Relaxed structures from a DFT study of interstitial Cl near the interface of amorphous Al2O3 on amorphous InGaZnO4

They can include metastable forms and reference structures, such as a clean host or a free molecule. Learned potentials proposed many of the starting structures, and made any amorphous part.

A periodic cell (Al52ClGa20In20O158Zn20, charge -1), relaxed in r2SCAN:
271
Lattice="11 0 0 0 11 0 0 0 25.6374" pbc="T T T"
O 7.599 9.483 0.224
O 0.305 9.923 0.247
Ga 8.322 3.759 0.32
In 2.589 3.949 0.495
Zn 6.97 0.249 0.704
Zn 3.581 0.543 0.699
O 5.744 7.181 0.664
Ga 5.712 5.293 1.081
O 9 5.332 1.1
In 3.613 7.52 1.068
O 1.424 7.728 1.137
In 9.439 9.105 1.052
O 5.86 3.226 1.175
In 10.98 6.15 1.186
O 3.857 5.392 1.299
O 3.103 2.206 1.645
O 9.103 2.662 1.603
Zn 0.004 2.894 1.648
O 3.367 9.812 1.595
O 0.417 0.974 1.752
Zn 1.492 9.655 1.849
O 0.963 4.462 2.164
O 5.825 0.292 2.346
O 9.659 7.557 2.516
O 8.806 10.614 2.459
Ga 5.813 2.121 2.578
O 6.415 5.539 2.86
Zn 8.469 5.828 2.961
Ga 10.376 0.315 3.11
O 4.333 7.689 3.068
Ga 2.856 2.03 3.441
Zn 8.876 2.877 3.509
O 0.405 9.735 3.477
In 4.275 9.879 3.498
O 1.038 6.691 3.662
O 7.186 2.093 3.804
O 4.609 2.689 3.89
Zn 5.009 4.706 3.988
Ga 1.334 4.853 3.967
Ga 10.748 7.984 3.952
In 7.4 10.924 4.134
O 2.902 0.365 4.161
O 9.399 4.551 4.239
Zn 2.876 7.093 4.189
O 1.612 2.99 4.339
In 6.077 7.331 4.269
O 6.044 9.39 4.43
O 10.097 1.47 4.511
O 3.207 5.175 4.541
O 7.977 6.908 4.952
O 2.919 8.813 5.033
Zn 1.582 10.192 5.042
Ga 5.72 2.438 5.508
O 6.209 4.232 5.522
O 8.779 10.095 5.506
Zn 0.117 2.946 5.648
O 10.701 8.158 5.74
O 6.573 0.891 5.898
O 0.867 4.915 5.885
In 8.304 4.999 5.936
O 5.056 6.803 6.059
In 2.808 4.105 6.404
In 9.742 0.562 6.58
O 4.137 2.39 6.568
In 8.73 8.269 6.626
Zn 0.314 6.553 6.71
O 0.795 10.769 6.721
In 3.856 8.284 6.835
Zn 2.725 0.976 6.996
O 9.712 2.675 7.035
O 4.038 10.423 7.13
O 1.49 2.566 7.157
O 9.435 6.295 7.288
Zn 5.685 5.44 7.362
O 1.755 7.674 7.555
O 6.994 8.838 7.669
In 6.406 10.884 7.658
O 7.453 4.513 7.795
Ga 0.77 9.262 7.839
O 4.027 4.553 8.046
O 8.469 0.452 8.267
In 8.073 2.637 8.522
Ga 4.449 2.696 8.547
O 10.101 8.896 8.512
O 6.098 1.889 8.57
In 0.25 3.121 8.76
O 4.134 8.319 8.916
O 3.262 1.207 9.043
Zn 8.588 5.665 8.965
Ga 3.782 10.23 8.998
O 5.956 6.185 9.246
O 1.912 9.796 9.274
Zn 2.256 7.62 9.545
In 6.3 8.271 9.546
O 9.544 4.029 9.602
O 5.522 10.435 9.601
O 10.883 1.269 9.656
Zn 1.577 0.569 9.976
O 1.68 3.886 10.067
Ga 4.658 5.311 10.194
O 8.377 7.149 10.204
Ga 10.071 7.973 10.204
In 9.312 0.092 10.338
O 4.539 3.456 10.32
O 0.524 6.861 10.329
O 8.05 1.905 10.534
Zn 6.355 0.913 10.66
O 3.208 6.431 10.754
Ga 2.957 3.027 11.161
O 7.609 10.349 11.214
O 10.373 9.47 11.252
In 9.197 3.188 11.583
In 1.291 5.355 11.601
O 5.899 8.336 11.623
O 2.309 1.337 11.674
Zn 7.308 6.239 11.765
O 3.299 9.336 11.817
O 5.389 5.779 11.948
Ga 4.332 7.443 11.964
Zn 3.896 0.052 12.096
O 5.158 1.38 12.151
O 0.058 3.335 12.359
O 8.199 4.702 12.496
O 10.213 0.725 12.65
O 2.823 4.169 12.58
Ga 6.975 9.474 12.652
Ga 0.877 1.504 12.861
Ga 10.69 9.854 13.066
Cl 8.329 7.783 13.251
Zn 4.423 4.774 13.437
Ga 2.426 8.938 13.392
O 0.446 5.546 13.542
O 3.445 7.313 13.524
O 0.693 8.252 13.474
Ga 6.023 1.857 13.696
O 7.876 2.146 13.68
O 1.424 10.69 13.778
O 5.929 3.704 13.991
O 6.312 10.501 13.967
Al 7.745 4.035 14.081
Al 0.084 3.929 14.161
O 0.927 2.368 14.424
Al 0.61 6.9 14.612
O 9.602 10.016 14.569
In 9.304 1.111 14.848
O 9.436 3.703 14.884
O 7.466 5.485 15.147
O 3.107 9.214 15.141
O 4.125 5.567 15.331
O 5.348 1.443 15.426
Al 3.748 7.449 15.38
O 5.626 7.492 15.512
O 1.997 6.699 15.637
O 10.193 7.162 15.6
Al 1.872 10.396 15.584
Al 6.204 10.903 15.671
O 3.068 3.322 15.869
Al 5.811 5.711 15.899
Al 9.835 8.92 15.938
O 0.686 4.235 16.012
Al 1.427 2.463 16.14
Al 2.486 5.002 16.073
Al 8.613 6.47 16.14
O 7.838 0.305 16.253
O 2.219 0.907 16.319
Al 4.621 2.741 16.45
O 8.233 8.252 16.41
O 0.459 9.6 16.386
O 10.54 1.851 16.565
Al 9.809 3.546 16.721
O 5.525 9.751 16.804
O 5.723 4.104 16.86
Al 6.53 8.211 16.903
O 8.075 2.811 17.267
O 9.007 5.123 17.257
O 6.803 6.32 17.445
O 3.873 7.632 17.359
Al 7.295 4.354 17.651
Al 7.894 1.148 17.806
O 2.731 10.13 17.797
O 2.487 5.184 17.853
Al 4.19 9.271 17.863
O 4.287 1.887 17.954
O 1.562 2.549 18.076
Al 0.976 9.553 18.112
Al 2.638 0.99 18.171
Al 2.696 6.835 18.391
O 10.359 3.5 18.537
O 1.353 7.913 18.603
O 6.488 0.52 18.678
Al 10.889 1.765 18.65
Al 1.174 4.27 18.703
O 6.736 8.486 18.712
O 10.219 9.088 18.674
O 9.31 0.82 18.806
O 0.859 0.19 18.854
O 0.154 5.722 19.009
Al 7.237 6.802 19.18
Al 9.475 5.021 19.261
Al 10.701 7.431 19.343
O 7.517 4.679 19.389
O 8.964 6.814 19.399
Al 5.109 1.486 19.499
O 4.567 9.318 19.66
Al 9.487 10.309 19.701
Al 6.387 9.952 19.796
O 3.33 0.865 19.937
O 3.468 6.704 19.981
O 1.938 4.2 20.377
O 5.968 6.363 20.352
O 0.467 1.913 20.467
O 5.986 2.774 20.48
O 7.992 10.149 20.532
Al 0.985 0.197 20.741
Al 4.862 7.739 20.749
Al 6.191 4.599 20.791
O 5.573 0.322 20.907
O 2.057 9.739 20.879
O 9.792 4.675 20.993
Al 3.758 10.432 20.974
Al 2.978 5.448 21.102
O 0.105 7.471 21.076
O 10.436 10.41 21.138
Al 1.333 2.97 21.509
O 6.223 8.733 21.489
O 4.415 4.562 21.668
Al 6.61 1.629 21.83
Al 0.078 5.76 21.845
Al 1.672 8.161 21.804
O 3.633 8.244 22.016
O 1.85 6.268 22.183
Al 7.605 9.588 22.158
O 8.274 2.32 22.268
O 7.204 4.841 22.321
Al 8.874 4.164 22.414
O 2.732 2.435 22.524
O 1.025 0.477 22.563
O 0.494 3.97 22.663
O 3.883 10.903 22.789
Al 4.178 3.352 22.932
Al 10.626 10.247 22.906
O 7.009 0.082 23.026
O 9.081 9.068 23.018
O 5.634 2.369 23.148
O 9.82 5.915 23.138
Al 2.499 0.842 23.333
O 0.79 8.867 23.303
O 5.047 6.438 23.621
Al 4.175 7.912 23.639
Al 6.6 5.756 23.72
Al 9.311 7.451 23.781
Al 5.372 10.822 23.761
Al 8.716 1.707 23.889
O 10.016 0.529 24.216
O 9.333 3.525 24.212
O 7.607 7.158 24.201
Al 0.115 3.951 24.345
O 5.388 9.117 24.268
O 4.089 3.474 24.697
O 2.857 8.053 24.768
O 2.172 0.541 24.995
Al 5.735 2.631 25.036
Al 1.073 8.399 25.03
O 6.725 4.606 25.105
O 5.217 0.803 25.245
O 7.52 1.943 25.197
O 1.016 5.166 25.222
O 10.296 7.67 25.245
Al 6.592 8.217 25.21
O 0.609 2.589 25.353
Al 0.466 0.756 25.522

A periodic cell (Al52ClGa20In20O158Zn20, charge -1), relaxed in r2SCAN:
271
Lattice="11 0 0 0 11 0 0 0 25.6374" pbc="T T T"
O 7.595 9.479 0.228
O 0.315 9.916 0.238
Ga 8.332 3.764 0.328
In 2.595 3.954 0.493
Zn 6.958 0.25 0.702
Zn 3.589 0.575 0.735
O 5.758 7.159 0.687
In 9.444 9.103 1.04
Ga 5.708 5.269 1.112
O 8.978 5.342 1.127
In 3.614 7.516 1.072
O 1.419 7.727 1.14
O 5.877 3.219 1.213
In 10.968 6.153 1.187
O 3.855 5.392 1.296
O 9.162 2.668 1.574
Zn 0.063 2.887 1.635
O 3.39 9.818 1.595
O 0.443 0.967 1.731
O 3.079 2.232 1.67
Zn 1.516 9.665 1.842
O 0.963 4.483 2.168
O 5.835 0.327 2.345
O 8.841 10.612 2.434
O 9.653 7.564 2.527
Ga 5.882 2.151 2.665
O 6.402 5.499 2.901
Zn 8.474 5.835 2.997
Ga 10.402 0.318 3.084
O 4.292 7.681 3.066
Ga 2.886 2.062 3.48
Zn 8.937 2.899 3.473
O 0.423 9.743 3.476
In 4.297 9.89 3.509
O 1.037 6.713 3.678
O 7.305 2.066 3.814
O 4.635 2.683 3.94
Ga 10.756 8.007 3.946
Ga 1.351 4.877 3.959
In 7.382 10.909 4.049
O 2.887 0.363 4.12
Zn 5.013 4.647 4.065
Zn 2.868 7.113 4.214
In 6.035 7.264 4.246
O 9.433 4.552 4.265
O 6.112 9.296 4.277
O 1.62 3.026 4.367
O 10.165 1.472 4.489
O 3.209 5.201 4.568
O 7.944 6.849 4.967
Zn 1.597 10.215 5.045
O 2.924 8.829 5.057
O 8.695 10.144 5.52
O 6.166 0.675 5.644
Zn 0.063 3.04 5.63
O 6.193 4.177 5.605
Ga 5.624 2.401 5.745
O 10.656 8.214 5.737
O 0.839 4.984 5.884
In 8.327 4.948 5.975
O 5.039 6.847 6.09
In 2.724 4.169 6.437
In 9.738 0.628 6.488
O 3.91 2.42 6.544
In 8.657 8.26 6.54
Zn 0.301 6.623 6.714
O 0.768 10.802 6.726
O 9.579 2.755 6.945
In 3.825 8.317 6.876
Zn 2.586 1.004 7.026
O 3.928 10.458 7.144
O 1.355 2.617 7.187
O 9.444 6.355 7.309
Zn 5.688 5.478 7.366
In 6.386 10.895 7.512
O 1.714 7.741 7.606
O 6.99 8.861 7.67
O 7.463 4.618 7.849
O 6.067 2.101 7.932
Ga 0.739 9.329 7.894
O 4.002 4.6 8.049
O 8.411 0.505 8.141
Ga 4.409 2.733 8.49
In 8.016 2.689 8.502
O 10.076 9.054 8.653
In 0.196 3.141 8.809
Zn 8.646 5.694 8.992
O 4.143 8.42 8.966
Ga 3.786 10.324 9.008
O 3.238 1.272 9.074
O 5.927 6.248 9.247
O 1.905 9.855 9.306
O 5.572 10.608 9.499
O 9.494 3.987 9.647
Zn 2.259 7.699 9.602
In 6.304 8.318 9.551
O 10.811 1.278 9.702
Zn 1.522 0.595 10.019
O 1.699 3.87 10.058
In 9.269 10.929 10.073
Ga 4.653 5.32 10.165
O 8.396 7.162 10.234
O 4.606 3.438 10.27
Ga 10.086 7.986 10.293
O 7.95 1.828 10.448
O 0.533 6.876 10.362
O 3.209 6.438 10.741
Zn 6.397 0.754 10.853
Ga 3.007 3.007 11.117
O 7.663 10.249 11.204
O 10.385 9.52 11.295
In 9.159 2.981 11.626
In 1.291 5.32 11.597
O 5.848 8.412 11.605
O 2.298 1.349 11.682
Zn 7.337 6.151 11.721
O 3.256 9.334 11.818
O 5.406 5.79 11.927
Ga 4.335 7.441 11.953
Zn 3.824 0.049 12.164
O 5.124 1.354 12.195
O 0.036 3.342 12.346
O 2.871 4.162 12.526
O 8.213 4.615 12.452
Ga 7.007 9.408 12.68
O 10.198 0.799 12.772
Ga 0.886 1.54 12.888
Ga 10.691 9.896 13.094
Cl 8.323 7.702 13.244
Zn 4.423 4.804 13.431
Ga 2.413 8.912 13.398
O 0.475 5.545 13.547
O 3.456 7.3 13.52
O 0.678 8.26 13.497
O 7.854 2.133 13.65
Ga 5.997 1.89 13.716
O 1.427 10.703 13.788
O 5.928 3.727 13.996
O 6.341 10.464 13.967
Al 7.755 4.034 14.065
Al 0.083 3.937 14.155
O 1.026 2.445 14.411
Al 0.612 6.898 14.623
O 9.573 9.988 14.571
In 9.292 1.102 14.854
O 9.439 3.678 14.872
O 7.482 5.477 15.139
O 3.112 9.207 15.134
O 4.13 5.563 15.334
O 5.349 1.433 15.43
Al 3.758 7.443 15.382
O 5.635 7.482 15.508
O 2.005 6.7 15.641
O 10.195 7.147 15.612
Al 1.884 10.391 15.597
Al 6.212 10.888 15.662
O 3.079 3.329 15.898
Al 5.823 5.698 15.892
Al 9.837 8.907 15.94
O 0.676 4.241 16.037
Al 1.438 2.468 16.146
Al 2.49 5.004 16.084
Al 8.612 6.462 16.154
O 7.838 0.302 16.254
O 2.229 0.909 16.319
O 8.235 8.246 16.413
O 0.46 9.597 16.385
O 10.557 1.845 16.537
Al 4.626 2.734 16.467
Al 9.829 3.539 16.718
O 5.529 9.744 16.801
O 5.736 4.093 16.858
Al 6.533 8.202 16.905
O 8.086 2.796 17.264
O 9.012 5.106 17.256
O 6.817 6.31 17.437
O 3.883 7.627 17.36
Al 7.307 4.337 17.653
Al 7.901 1.138 17.812
O 2.734 10.121 17.783
O 2.495 5.184 17.861
Al 4.197 9.267 17.866
O 4.295 1.875 17.964
O 1.566 2.542 18.082
Al 0.977 9.545 18.113
Al 2.643 0.982 18.176
Al 2.706 6.833 18.397
O 10.363 3.486 18.54
O 1.357 7.906 18.6
O 6.496 0.509 18.683
Al 10.901 1.757 18.667
Al 1.18 4.265 18.704
O 6.738 8.475 18.712
O 10.224 9.081 18.677
O 9.323 0.809 18.803
O 0.871 0.182 18.858
O 0.156 5.711 19.009
Al 7.241 6.79 19.18
Al 9.48 5.009 19.264
Al 10.706 7.421 19.343
O 7.522 4.669 19.389
O 8.969 6.803 19.394
Al 5.117 1.474 19.51
O 4.571 9.31 19.662
Al 9.495 10.3 19.707
Al 6.394 9.941 19.803
O 3.333 0.851 19.942
O 3.474 6.699 19.986
O 5.972 6.351 20.35
O 1.946 4.192 20.378
O 0.478 1.903 20.476
O 5.993 2.764 20.488
O 7.999 10.142 20.538
Al 0.999 0.186 20.749
Al 6.194 4.589 20.798
Al 4.868 7.729 20.753
O 5.579 0.311 20.91
O 2.065 9.725 20.881
O 9.794 4.666 20.995
Al 3.765 10.419 20.983
Al 2.984 5.441 21.106
O 0.11 7.462 21.074
O 10.446 10.404 21.142
Al 1.346 2.964 21.514
O 6.231 8.723 21.486
O 4.42 4.554 21.672
Al 6.614 1.62 21.845
Al 0.082 5.752 21.847
Al 1.676 8.151 21.808
O 3.642 8.237 22.021
O 1.855 6.262 22.184
Al 7.606 9.582 22.164
O 8.279 2.312 22.277
O 7.206 4.837 22.327
Al 8.875 4.16 22.419
O 2.743 2.431 22.532
O 1.04 0.464 22.57
O 0.503 3.97 22.661
O 3.892 10.894 22.794
Al 4.188 3.347 22.945
Al 10.633 10.239 22.91
O 7.004 0.071 23.032
O 9.083 9.061 23.02
O 9.82 5.91 23.135
O 5.644 2.369 23.158
Al 2.513 0.836 23.343
O 0.793 8.855 23.303
O 5.048 6.425 23.628
Al 4.179 7.9 23.646
Al 6.601 5.742 23.734
Al 9.309 7.443 23.782
Al 5.372 10.81 23.779
Al 8.727 1.71 23.902
O 10.025 0.526 24.213
O 9.341 3.527 24.215
O 7.608 7.146 24.21
Al 0.124 3.947 24.343
O 5.391 9.101 24.28
O 4.1 3.47 24.708
O 2.858 8.04 24.77
O 2.194 0.534 25.004
Al 1.077 8.391 25.033
Al 5.747 2.633 25.058
O 6.724 4.584 25.113
O 7.529 1.94 25.207
O 1.008 5.166 25.226
O 10.293 7.662 25.245
Al 6.594 8.202 25.229
O 5.218 0.804 25.252
O 0.633 2.581 25.332
Al 0.483 0.749 25.511

A periodic cell (Al52ClGa20In20O158Zn20, charge +1), relaxed in r2SCAN:
271
Lattice="11 0 0 0 11 0 0 0 25.6374" pbc="T T T"
O 7.576 9.488 0.226
Ga 8.309 3.765 0.311
O 0.286 9.927 0.25
In 2.581 3.953 0.498
Zn 6.957 0.263 0.677
Zn 3.558 0.54 0.676
O 5.713 7.194 0.673
In 9.415 9.097 1.046
Ga 5.7 5.305 1.084
O 8.977 5.341 1.1
In 3.585 7.512 1.082
O 1.398 7.726 1.149
O 5.856 3.234 1.183
In 10.956 6.151 1.17
O 3.846 5.386 1.335
O 3.106 2.202 1.645
O 9.1 2.668 1.595
Zn 0.002 2.907 1.638
O 3.357 9.817 1.604
O 0.431 0.985 1.743
Zn 1.478 9.651 1.84
O 0.948 4.483 2.185
O 5.84 0.29 2.362
O 8.801 10.618 2.446
O 9.65 7.561 2.539
Ga 5.803 2.124 2.579
O 6.397 5.552 2.878
Zn 8.453 5.836 2.95
Ga 10.375 0.314 3.071
O 4.297 7.691 3.102
Ga 2.849 2.017 3.434
Zn 8.857 2.886 3.487
O 0.412 9.745 3.496
In 4.285 9.876 3.493
O 1.034 6.713 3.744
O 7.167 2.105 3.833
O 4.597 2.689 3.904
Zn 4.983 4.697 3.966
Ga 1.35 4.867 3.977
Ga 10.734 8.008 3.974
In 7.37 10.915 4.102
O 2.939 0.367 4.189
O 9.374 4.553 4.237
Zn 2.855 7.129 4.256
In 6.025 7.312 4.311
O 1.648 3.004 4.36
O 10.117 1.481 4.47
O 6.03 9.375 4.468
O 3.216 5.2 4.598
O 7.938 6.897 4.977
Zn 1.616 10.194 5.027
O 2.963 8.828 5.14
O 8.768 10.053 5.433
Ga 5.718 2.427 5.496
O 6.168 4.234 5.549
Zn 0.142 2.948 5.647
O 10.679 8.175 5.784
O 6.54 0.873 5.914
O 0.871 4.888 5.907
In 8.276 4.982 5.921
O 5.097 6.799 6.183
In 9.767 0.544 6.426
In 2.809 4.067 6.411
O 4.161 2.375 6.642
In 8.667 8.237 6.572
Zn 0.31 6.535 6.674
O 0.826 10.76 6.717
In 3.865 8.255 6.942
O 9.74 2.623 7.017
Zn 2.744 0.905 7.096
O 1.529 2.52 7.173
O 9.442 6.275 7.284
O 4.13 10.358 7.327
Zn 5.7 5.35 7.386
O 1.737 7.659 7.586
In 6.317 10.798 7.631
O 7.004 8.801 7.729
O 7.459 4.449 7.795
Ga 0.772 9.263 7.822
O 8.406 0.415 8.061
O 4.003 4.554 8.134
In 8.081 2.543 8.479
Ga 4.39 2.645 8.59
O 10.091 9.027 8.595
O 6.075 1.855 8.66
In 0.245 3.004 8.764
Zn 8.729 5.497 8.932
O 3.308 1.094 9.114
O 4.208 8.248 9.054
Ga 3.858 10.144 9.241
O 1.917 9.698 9.316
O 10.942 1.1 9.541
O 5.931 5.997 9.456
O 9.451 3.777 9.633
Zn 2.09 7.617 9.574
In 6.319 8.12 9.596
O 5.698 10.329 9.813
In 9.364 10.848 9.845
O 1.653 3.855 10.025
O 8.252 7.094 9.973
Zn 1.625 0.457 10.098
Ga 4.356 5.227 10.101
Ga 9.91 7.893 10.183
O 0.352 6.821 10.311
O 4.448 3.362 10.38
Zn 6.145 1.196 10.539
O 8.095 1.424 10.537
O 3.012 6.399 10.714
Ga 2.835 2.954 11.223
Zn 6.975 5.658 11.266
O 9.772 9.402 11.271
In 1.109 5.266 11.571
O 2.183 1.326 11.691
In 9.172 2.732 11.69
O 3.408 9.344 11.746
O 5.149 5.764 11.929
Ga 4.176 7.431 11.908
O 5.889 8.36 11.987
O 5.24 1.196 12.2
O 10.901 3.525 12.32
O 8.037 4.421 12.251
Zn 5.013 10.298 12.315
O 2.715 4.156 12.582
O 10.24 0.688 12.766
Cl 8.741 6.808 12.788
Ga 1.007 1.254 13.069
Ga 10.223 9.739 13.077
Ga 2.392 9.137 13.32
Zn 4.274 4.795 13.447
O 8.426 8.335 13.437
O 0.594 8.421 13.37
O 3.271 7.382 13.48
O 0.504 5.621 13.571
Ga 5.96 1.986 13.659
O 7.845 2.141 13.668
Ga 6.57 8.469 13.763
O 1.619 10.752 13.94
O 5.889 3.799 13.953
Al 7.729 4.07 13.997
Al 0.049 3.992 14.098
O 6.18 10.23 14.054
O 0.888 2.447 14.388
Al 0.622 7.043 14.536
O 9.394 3.771 14.837
O 9.598 10.102 14.767
In 9.297 1.168 14.914
O 7.464 5.574 15.035
O 3.209 9.248 15.106
O 5.757 7.611 15.234
O 4.13 5.7 15.318
Al 3.638 7.504 15.315
O 5.294 1.476 15.35
O 1.952 6.783 15.643
O 10.214 7.241 15.564
Al 2.026 10.421 15.701
Al 6.137 10.948 15.675
O 3.053 3.425 15.81
Al 5.828 5.716 15.83
O 0.642 4.283 16.014
Al 1.406 2.531 16.112
Al 2.42 5.079 16.059
Al 8.658 6.504 16.051
Al 9.89 8.967 16.094
O 7.756 0.378 16.232
O 2.254 1.013 16.327
Al 4.582 2.783 16.406
O 8.23 8.255 16.394
O 0.562 9.6 16.387
O 10.535 1.911 16.55
Al 9.811 3.611 16.698
O 5.743 4.118 16.758
O 5.543 9.745 16.805
Al 6.559 8.241 16.952
O 8.934 5.169 17.196
O 8.075 2.832 17.262
O 3.937 7.654 17.287
O 6.656 6.403 17.371
Al 7.272 4.351 17.625
O 2.762 10.176 17.697
Al 7.869 1.175 17.805
O 2.484 5.237 17.83
O 4.299 1.964 17.931
Al 4.207 9.294 17.86
O 1.546 2.617 18.062
Al 1.017 9.59 18.108
Al 2.641 1.075 18.16
Al 2.739 6.878 18.364
O 10.324 3.547 18.517
Al 10.877 1.808 18.635
O 1.394 7.961 18.612
O 10.201 9.112 18.553
O 6.466 0.54 18.667
Al 1.158 4.325 18.68
O 6.748 8.511 18.731
O 0.884 0.229 18.824
O 9.312 0.824 18.759
O 0.123 5.77 18.921
Al 9.459 5.069 19.241
Al 7.209 6.799 19.167
O 7.472 4.761 19.337
O 8.946 6.855 19.349
Al 10.7 7.46 19.301
Al 5.112 1.531 19.485
O 4.552 9.347 19.646
Al 9.475 10.311 19.659
Al 6.377 9.98 19.814
O 3.341 0.907 19.895
O 3.479 6.731 19.96
O 0.449 1.939 20.442
O 1.897 4.253 20.361
O 5.96 6.401 20.37
O 5.996 2.815 20.463
O 7.993 10.187 20.523
Al 0.973 0.223 20.72
Al 6.159 4.635 20.803
Al 4.851 7.772 20.762
O 5.562 0.364 20.897
O 2.066 9.779 20.854
O 9.773 4.723 20.964
O 0.099 7.5 21.031
Al 3.759 10.486 20.959
Al 2.96 5.485 21.088
O 10.447 10.386 21.084
Al 1.304 3.007 21.489
O 6.203 8.792 21.476
O 4.39 4.584 21.655
Al 6.603 1.667 21.83
Al 0.06 5.798 21.834
Al 1.664 8.193 21.786
O 3.613 8.256 22.017
O 1.829 6.299 22.169
Al 7.597 9.625 22.152
O 8.27 2.35 22.26
O 7.193 4.864 22.315
Al 8.874 4.201 22.407
O 0.999 0.499 22.535
O 2.702 2.466 22.509
O 0.451 3.993 22.647
O 3.868 10.939 22.772
Al 4.152 3.376 22.93
Al 10.613 10.259 22.876
O 6.994 0.112 23.021
O 9.069 9.089 23.001
O 5.617 2.403 23.139
O 9.793 5.946 23.114
Al 2.472 0.865 23.314
O 0.779 8.885 23.288
O 5.03 6.453 23.619
Al 4.147 7.922 23.645
Al 6.584 5.771 23.72
Al 9.284 7.473 23.774
Al 5.353 10.839 23.752
Al 8.709 1.729 23.88
O 10.007 0.542 24.199
O 9.323 3.549 24.214
O 7.585 7.177 24.203
Al 0.109 3.953 24.339
O 5.361 9.134 24.264
O 4.07 3.487 24.697
O 2.833 8.056 24.779
O 2.154 0.539 24.973
Al 5.721 2.652 25.031
Al 1.052 8.409 25.021
O 6.702 4.618 25.107
O 5.206 0.818 25.242
O 7.509 1.963 25.189
O 1.005 5.166 25.224
O 10.278 7.676 25.237
Al 6.559 8.229 25.211
O 0.604 2.593 25.348
Al 0.451 0.759 25.508
